Compound & Symmetry & Functional & Result & experimental value \\
\hline
Ti$_2$IrNiCu$_2$Al$_2$ & P-4m2, no. 115 & r2SCAN meta-GGA & lattice parameter a 4.231 Å; unit-cell parameter c 6.000 Å; density 8.158 g/cc; average nearest-neighbor distance 2.582 Å & - \\
ZnAl2Se4 & P-42m & r2SCAN meta-GGA & lattice parameter a 5.450 Å; unit-cell parameter c 5.639 Å; density 4.316 g/cc; average nearest-neighbor distance 2.417 Å; mean bond length at the Se site for 3-fold coordination 2.427 Å & ZnAl2Se4 (chalcopyrite type, I-4): density 4.37 g/cm³ \\